Calculated properties

Pb4Nb2O9 (lead niobium oxide) [No. 164], at 8 GPa / SCAN / volume: 14.7 Å³ per atom